Sr3Lu2O5Te (P4/mmm) by r2SCAN meta-GGA => photon energy at which the absorption coefficient reaches 10 μm⁻¹ 4.062 eV, spectral reflectance at 589 nm 14.76 %, index of refraction at 589 nm 2.248, absorption index k at 589 nm 0.000, index of refraction at 193 nm 2.241, absorption index k at 193 nm 1.596
hexagonal LiSrSb (No. 194) by mBJ => photon energy at which the absorption coefficient reaches 10 μm⁻¹ 2.267 eV, spectral reflectance at 589 nm 33.56 %, index of refraction at 589 nm 3.738, absorption index k at 589 nm 0.237, index of refraction at 193 nm 0.890, absorption index k at 193 nm 1.884
LiBa2NS (P4/mmm) by rMGGAC (remark: doubtful: so small a gap may close between the k-points) => photon energy at which the absorption coefficient reaches 10 μm⁻¹ 2.571 eV, spectral reflectance at 589 nm 17.65 %, index of refraction at 589 nm 2.393, absorption index k at 589 nm 0.332, index of refraction at 193 nm 2.061, absorption index k at 193 nm 1.163
tetragonal Ba₂AuInO₄ (No. 123) by HSE06 hybrid DFT (remark: doubtful: the result may have an error that comes from the set-up or the analysis) => photon energy at which the absorption coefficient reaches 10 μm⁻¹ 4.641 eV, spectral reflectance at 589 nm 12.45 %, index of refraction at 589 nm 2.090, index of refraction at 193 nm 2.103, absorption index k at 193 nm 0.711
CsRbMgSe2 (I-4m2) by HSE12 => photon energy at which the absorption coefficient reaches 10 μm⁻¹ 3.384 eV, spectral reflectance at 589 nm 13.61 %, index of refraction at 589 nm 2.169, absorption index k at 589 nm 0.000, index of refraction at 193 nm 1.506, absorption index k at 193 nm 1.177
hexagonal KBC (No. 194) by HSE06 hybrid DFT => photon energy at which the absorption coefficient reaches 10 μm⁻¹ 1.812 eV, spectral reflectance at 589 nm 41.87 %, index of refraction at 589 nm 3.447, absorption index k at 589 nm 1.986, index of refraction at 193 nm 2.042, absorption index k at 193 nm 0.973
cubic K₂OsZnC₆N₆ (No. 225) by DD-r2SCANH => photon energy at which the absorption coefficient reaches 10 μm⁻¹ 6.923 eV, spectral reflectance at 589 nm 6.559 %, index of refraction at 589 nm 1.688, absorption index k at 589 nm 0.000, index of refraction at 193 nm 2.180, absorption index k at 193 nm 0.000
Rb2TiF6 (Fm-3m), on the lattice of Cs2TiF6 by HSE06 hybrid DFT => photon energy at which the absorption coefficient reaches 10 μm⁻¹ 7.582 eV, spectral reflectance at 589 nm 2.795 %, index of refraction at 589 nm 1.401, absorption index k at 589 nm 0.000, index of refraction at 193 nm 1.561, absorption index k at 193 nm 0.000
tetragonal SrMg₂Sb₂ (No. 139), in the unit cell of SrMg₂Bi₂ by DFT (PBEsol) => photon energy at which the absorption coefficient reaches 10 μm⁻¹ 1.521 eV, spectral reflectance at 589 nm 47.49 %, index of refraction at 589 nm 4.626, absorption index k at 589 nm 1.894, index of refraction at 193 nm 0.585, absorption index k at 193 nm 1.965
tetragonal KNaCs₂Se₂ (No. 99) by DFT-LDA => photon energy at which the absorption coefficient reaches 10 μm⁻¹ 2.479 eV, spectral reflectance at 589 nm 19.75 %, index of refraction at 589 nm 2.566, absorption index k at 589 nm 0.272, index of refraction at 193 nm 1.177, absorption index k at 193 nm 0.958
tetragonal K₂HgTe₂ (No. 139) by evGW0@r2SCAN => photon energy at which the absorption coefficient reaches 10 μm⁻¹ 4.671 eV, spectral reflectance at 589 nm 10.72 %, index of refraction at 589 nm 1.973, absorption index k at 589 nm 0.000, index of refraction at 193 nm 1.388, absorption index k at 193 nm 1.421
cubic Pb₆SiO₈ (No. 216), in the unit cell of Sn₆SiO₈ by r2SCAN meta-GGA => photon energy at which the absorption coefficient reaches 10 μm⁻¹ 3.355 eV, spectral reflectance at 589 nm 17.87 %, index of refraction at 589 nm 2.465, absorption index k at 589 nm 0.000, index of refraction at 193 nm 1.551, absorption index k at 193 nm 1.548